According to HISS, N_i point defect near the SiO<sub>2</sub>-on-Si<sub>3</sub>N<sub>4</sub> interface (1.2 Å inside a-SiO<sub>2</sub> from interface 1, coordinated by 1 N (q = +3) or 3 Si (q = -3)) (remark: one site in one model; the defect moves or rebonds away from this site; its depth differs with its charge; the same calculation in HSE06 missed its lab check) has an effective correlation energy U (charge 0) of 1.05 eV.

At the r²SCAN level, O_i near the a-ZrO<sub>2</sub>/a-SiO<sub>2</sub> interface (d = 0.4 Å into a-ZrO<sub>2</sub> (interface 1), coordination 1 O + 1 Zr for charge +2 and 1 Si + 1 Zr for charge -2) (remark: one site in one model; includes a wider rearrangement of the stack; not converged with the cell's size; the same calculation in HSE06 missed its lab check) shows an effective correlation energy U (charge +1) of 0.80 eV, an effective correlation energy U (charge 0) of 0.09 eV and an effective correlation energy U (charge -1) of -0.24 eV.

At the HISS level, a near-interface H_i at the GaAs(110)/HfO<sub>2</sub> interface (0.0 Å into the GaAs from interface 2, the lower (110) face of GaAs against HfO2, bonded to 1 H at charge +1, bonded to 1 Hf at charge -1) (remark: one site in one model; the defect moves or rebonds away from this site; the same calculation in HSE06 missed its lab check) shows an effective correlation energy U (charge 0) of -0.90 eV.

According to HISS, a Si vacancy near the nitrided SiO<sub>2</sub>/4H-SiC interfaces on both polar faces (1.3 Å into the 4H-SiC from interface 2, the C face, (000-1), of 4H-SiC against nitrided SiO2, at a site bonded to 2 C + 2 N) (remark: one site in one model; the defect moves or rebonds away from this site; includes a wider rearrangement of the stack; not converged with the cell's size; the same calculation in HSE06 missed its lab check) has an effective correlation energy U (charge +1) of -0.04 eV and an effective correlation energy U (charge 0) of 0.63 eV.